PET-OMAD-S (machine-learned potential) gives Zr3MoN4 (Cmmm) (+1.5% uniaxial strain along [010]) an energy relative to the unstrained cell of 3.971 meV/atom and a uniaxial stress, positive in tension of 7.194 GPa.

MACE-MPA-0 (machine-learned potential) gives rhombohedral ordered OsGe0.25Si0.75 (R3) ((11-20) plane strained biaxially by +3%) an energy relative to the unstrained cell of 25.09 meV/atom and a mean in-plane stress, positive in tension of 9.552 GPa.

DFT-PBEsol predicts that tetragonal ordered Hg0.5Zn0.5Te (P-4m2) (uniaxial [110] strain of -1.5%) has an energy relative to the unstrained cell of 0.681 meV/atom and a uniaxial stress, positive in tension of -0.444 GPa.

rigid-ion Morse (force field) predicts that monoclinic ordered Mg0.25Zn0.75O (Cm) (uniaxial [001] strain of +3%) has an energy relative to the unstrained cell of 3.154 meV/atom and a uniaxial stress, positive in tension of 2.924 GPa.

DFT (r2SCAN) predicts that tetragonal ordered PbS0.25Se0.75 (P4/mmm) (uniaxial [001] strain of -1.5%) has an energy relative to the unstrained cell of 2.853 meV/atom and a uniaxial stress, positive in tension of -2.137 GPa.

MACE-MPA-0 (machine-learned potential) gives monoclinic In2GeSiO7 (Cm) ((001) plane strained biaxially by -1%) an energy relative to the unstrained cell of 1.305 meV/atom and a mean in-plane stress, positive in tension of -1.604 GPa.

EAM (force field) predicts that hexagonal Co6WTa (P-6m2) ((11-20) plane strained biaxially by -1.2%) has an energy relative to the unstrained cell of -4.069 meV/atom and a mean in-plane stress, positive in tension of 1.066 GPa.

EAM (force field) predicts that orthorhombic AgW2 (Fmmm) (uniaxial [100] strain of +1.5%) has an energy relative to the unstrained cell of 2.913 meV/atom and a uniaxial stress, positive in tension of 3.698 GPa.

DFT-PBEsol predicts that orthorhombic ordered Hf0.25Ti0.75Si2 (C222) ((001) plane strained biaxially by +2%) (remark: doubtful) has an energy relative to the unstrained cell of 12.16 meV/atom.

DFT-PBEsol gives tetragonal Zr2SrBaO6 (P4/mmm) (uniaxial [100] strain of +1.6%) an energy relative to the unstrained cell of 3.185 meV/atom and a uniaxial stress, positive in tension of 4.417 GPa.

PET-MAD-S 1.6 (machine-learned potential) gives tetragonal NbO2 (I4_1/amd) (+1% strain along [110], no Poisson relaxation) an energy relative to the unstrained cell of 1.318 meV/atom and a uniaxial stress, positive in tension of 3.575 GPa.

DFT-PBEsol gives monoclinic CuAu7 (C2/m) ((100) plane strained biaxially by +1%) an energy relative to the unstrained cell of 1.634 meV/atom and a mean in-plane stress, positive in tension of 1.694 GPa.